Simulation summary

[PBE0+D3(BJ)] trigonal ordered Hg₀.₅Zn₀.₅O (P3m1, #156), (112̄0)-oriented surface, thickness t = 5.1 Å: computed energy band gap = 3.54 eV